First-principles data

WSi<sub>2</sub> (#139), V_W–P complex by RPBE on rescaled r2SCAN geometries (remark: not checked against measurements) → log10 of the vacancies per host atom needed to trap half of the P (100 °C) -59.9, log10 of the vacancies per host atom needed to trap half of the P (400 °C) -33.6, log10 of the vacancies per host atom needed to trap half of the P (800 °C) -21.4